Computed values

* CuNi2O3 in Ama2: HSE06 hybrid DFT enthalpy of formation -1.18 eV/atom
* RbYO₂ in R3̄m, no. 166: DD-RSH-CAM with spin-orbit coupling calculated electronic band gap 6.80 eV